Compound  Symmetry  Functional  Result
CuRb₅Cl₆  No. 12  r²SCAN+rVV10 shifted to the HSE06 gap  zero-frequency electronic refractive index 1.57; optical permittivity ε_opt 2.45; real refractive index (589 nm) 1.58; static electronic birefringence 0.026; optical anisotropy Δn (589 nm) 0.027; νd 47
RuPtLi₄O₆  No. 5  r2SCAN  ΔEf -1.59 eV/atom
Al₂Ir₂CoFeHf₂  No. 115  r2SCAN  average Hf Bader charge 1.66 e; average Fe Bader charge -0.61 e; average Co Bader charge -0.63 e; average Ir Bader charge -2.88 e; average Al Bader charge 1.84 e
InZnLa₁₄  No. 123  r2SCAN  theoretical band gap 0.00 eV
Ru₂FeCr  No. 123  r2SCAN  unscreened intraband plasma energy 6.46 eV; lowest unscreened intraband plasma energy over electric-field directions 6.03 eV; first (lowest) plasmon energy 9.63 eV; LSPR quality factor −ε′/ε″ (λ = 633 nm) 0.06; solar absorptance at zero transmittance 30 %; luminous transmittance T_lum for a 10 nm thin film 11 %
YMnInBr6  P-31c  r²SCAN+U+rVV10 shifted to the HSE06 gap  E_onset (direct absorption, α = 1/μm) 3.80 eV; theoretical offset of the absorption onset above the band gap 0.13 eV; E_onset (direct absorption, α = 10/μm) 3.98 eV; 589 nm absorption coefficient due to k-conserving transitions 0.00 per μm; η_max of an ideal 0.5 μm thick solar cell (direct transitions only) 0.3 %
ZrGaTlBr₆  No. 163  r²SCAN+rVV10  nearest-neighbour Zr–Br distance 2.64 Å; nearest-neighbour Ga–Br distance 3.01 Å; nearest-neighbour Tl–Br distance 3.24 Å
C17H16N2O4S  P-1  r²SCAN+rVV10  theoretical band gap 2.14 eV
Sc5Rh2  C2/c  r2SCAN  unscreened intraband plasma energy 1.61 eV; lowest unscreened intraband plasma energy over electric-field directions 1.38 eV; first (lowest) plasmon energy 12.21 eV; LSPR quality factor −ε′/ε″ (λ = 633 nm) 0.05; solar absorptance at zero transmittance 46 %; luminous transmittance T_lum for a 10 nm thin film 31 %
LaPt2Au3  Imm2  r2SCAN  bulk elastic modulus 148 GPa
Ni₃Fr₂S₄  No. 69  r²SCAN with spin–orbit coupling  spin splitting of the valence band 0.00 meV; k-linear spin-splitting coefficient of the valence band 0.00 eV Å; spin-orbit-induced spin splitting in the conduction band 0.00 meV; spin-splitting coefficient αCB 0.00 eV Å
ZnAgKBr₄  No. 11  r²SCAN+rVV10  electric field gradient Vzz at K -0.87 ×10²¹ V/m²; EFG asymmetry (K) 0.02; K quadrupolar coupling magnitude 1.27 MHz; frequency of the uppermost K NQR line 0.635 MHz; electric field gradient Vzz at Ag -5.86 ×10²¹ V/m²; EFG asymmetry (Ag) 0.70
Sr₂GeS₈O₂₈  No. 14  HSE06  theoretical band gap 5.73 eV
CoAs (cobalt arsenide)  No. 194  r2SCAN  reflectance dip wavelength 410 nm; reflectance at the dip 32 %
La2Rh4GaSi3  P-4m2  r2SCAN  average La Bader charge 1.59 e; average Rh Bader charge -1.07 e; average Ga Bader charge 0.30 e; average Si Bader charge 0.27 e
In₃La₁₀Te₃  No. 189  r2SCAN  ΔEf -0.92 eV/atom